DFT-r2SCAN gives the point defect Zn_Cu in sulvanite-type copper vanadium selenide (1 of 12 replaced) a net spin moment of the cell of 1 μB and a largest spin moment on one atom of 0.717 μB.

DFT-PBEsol predicts that the neutral point defect Vac_H in AlRbSbH (R3m, no. 160) (32-atom simulation cell) has a net spin moment of the cell of 1 μB and a largest spin moment on one atom of 0.196 μB.

DFT-r2SCAN gives the point defect Bi_Sn in antiperovskite SnCa₃O (Pm-3m, no. 221) (doped with 12.5% bismuth) (remark: doubtful) a net spin moment of the cell of 0.498 μB and a largest spin moment on one atom of 0.009 μB.

DFT-PBEsol gives a neutral Cl vacancy (4-fold site) in CsPb2Cl5 (Immm) (32-atom cell) a net spin moment of the cell of 1 μB and a largest spin moment on one atom of 0.144 μB.